DFT results

Q: What does LDA give for Hf1 O8 Sn3 [C2/m, No. 12]?
A: The lattice parameter along the a axis is 9.491 Å, the cell parameter along the b axis is 6.394 Å, the cell parameter along the c axis is 4.745 Å, the calculated density is 7.643 g/cm³, the mean nearest-neighbour (NN) spacing is 2.048 Å and the conventional-cell β is 90.15 °.